- a-Si3N4 with 4.3 NH2/nm² and 4.3 NH/nm², reaction C2F3O2* + H2O → CF3COOH + OH* at a full inhibitor layer of CF3COOH (bound by CF3COOH + NH2* → C2O2F3* + NH3; 3.4 per nm²), at a gas pressure of 10 Pa, in a 1.16 nm² simulation cell: transition-state theory on optB88-vdW//r2SCAN+rVV10 (remark: r2SCAN+rVV10 missed its lab check on layers' densities and losses; its edge-sharing tetrahedra may be unusually reactive; one patch of a glass that a learned potential made; the slab has a lower form) Arrhenius activation energy for product desorption into the gas phase at 250 °C 0.76 eV, lg(k_des/s⁻¹) for gaseous product desorption, T = 250 °C 9.5
- a-HfO2 with an OH site density of 6.7 sites/nm², reaction O-H* + Hf(NEtMe)4 → O-Hf(NEtMe)3* + HNEtMe (Hf(NEtMe)4 = tetrakis(ethylmethylamido)hafnium) at a full inhibitor layer of (dimethylamino)trimethylsilane (bound by SiMe3(NMe2) + H* → SiC3H9* + C2H7N; 2.5 per nm²), at a gas pressure of 10 Pa, in a 1.19 nm² simulation cell: transition-state theory on rev-vdW-DF2//r2SCAN+rVV10 (remark: not checked against measurements; a surface atom is drawn up, over an unknown barrier; one patch of a glass that a learned potential made; other bonds change too; with estimated vibrations) Arrhenius activation energy for product desorption into the gas phase at 250 °C 0.81 eV, lg(k_des/s⁻¹) for gaseous product desorption, T = 250 °C 8.7
- Cu2O(100) with a bridging OH density of 5.6 nm⁻², as a model of the native oxide on Cu, reaction O-H* + AlMe2(OiPr) → O-AlMe2* + iPrOH (AlMe2(OiPr) = isopropoxodimethylaluminium), at a gas pressure of 10 Pa, in a 1.43 nm² simulation cell: transition-state theory on HSE06-D3(BJ)//r2SCAN+rVV10 (remark: not checked against measurements) Arrhenius activation energy for product desorption into the gas phase at 250 °C 1.19 eV, lg(k_des/s⁻¹) for gaseous product desorption, T = 250 °C 5.9
- methylated amorphous SiO2 as a model for SiOCH, with 2.8 Si–CH3 nm⁻² and 1.4 OH nm⁻², reaction O-H* + Ru(EtCp)(NC4H4) → O-Ru(EtCp)* + pyrrole (Ru(EtCp)(NC4H4) = (ethylcyclopentadienyl)(pyrrolyl)ruthenium) at a full inhibitor layer of acetic acid (bound by AcOH + OH* → C2H3O2* + H2O; 0.7 per nm²), at a gas pressure of 10 Pa, in a 1.45 nm² simulation cell: transition-state theory on r2SCAN+rVV10 (remark: not checked against measurements; one patch of a glass that a learned potential made; the slab may have a lower form; with estimated vibrations) Arrhenius activation energy for product desorption into the gas phase at 250 °C 0.90 eV, log10 of the pre-exponential factor for product desorption in s⁻¹ at 250 °C 17.4, lg(k_des/s⁻¹) for gaseous product desorption, T = 250 °C 8.8
- amorphous Al2O3 with 7.2 OH per nm², reaction C10H23OSi* + H* → C10H24OSi at a full inhibitor layer of (dimethylamino)dimethyl(octyl)silane (bound by SiMe2(nOct)(NMe2) + H* → SiC10H23* + C2H7N; 2.7 per nm²), 1.11 nm² cell: transition-state theory on HSE06-D3(BJ)//r2SCAN+rVV10 (remark: r2SCAN+rVV10 missed its lab check on layers' densities and losses; one patch of a glass that a learned potential made; the slab has a lower form) Arrhenius activation energy for product desorption into the gas phase at 250 °C 1.70 eV, lg(k_des/s⁻¹) for gaseous product desorption, T = 250 °C 4.4
- amorphous TiO2 with 4.1 OH per nm², reaction O-H* + Hf(NMe2)4 → O-Hf(NMe2)3* + HNMe2 (Hf(NMe2)4 = tetrakis(dimethylamido)hafnium) at a full inhibitor layer of pyridine (bound by pyridine + H* → C5H6N*; 1.4 per nm²), 1.46 nm² cell, gas at 10 Pa: transition-state theory on optB88-vdW//r2SCAN+rVV10 (remark: not checked against measurements; includes a rearrangement of the surface; one patch of a glass that a learned potential made; the reference layer relaxed to a lower form; with estimated vibrations) Arrhenius activation energy for product desorption into the gas phase at 250 °C 0.70 eV, lg(k_des/s⁻¹) for gaseous product desorption, T = 250 °C 11.3
- clean Mo(110) surface, reaction C6H9* + H2 → hexyne + H* at a full inhibitor layer of 3-hexyne (bound by hexyne → C6H9* + ½ H2; 3.3 per nm²), at a gas pressure of 10 Pa, in a 1.54 nm² simulation cell: transition-state theory on optB88-vdW//r2SCAN+rVV10 (remark: r2SCAN+rVV10 missed its lab check on layers' densities and losses; the reference surface relaxed to a lower form) Arrhenius activation energy for product desorption into the gas phase at 250 °C 2.57 eV, lg(k_des/s⁻¹) for gaseous product desorption, T = 250 °C -4.3
- hydroxylated (-111) surface of monoclinic ZrO2, with 4.5 bridging OH groups per nm², reaction C2H3O2* + H2O → AcOH + OH* at a full inhibitor layer of acetic acid (bound by AcOH + OH* → C2H3O2* + H2O; 4.5 per nm²), at a gas pressure of 10 Pa, in a 1.33 nm² simulation cell: transition-state theory on optB88-vdW//r2SCAN+rVV10 (remark: r2SCAN+rVV10 missed its lab check on layers' densities and losses) Arrhenius activation energy for product desorption into the gas phase at 250 °C 0.94 eV, lg(k_des/s⁻¹) for gaseous product desorption, T = 250 °C 9.6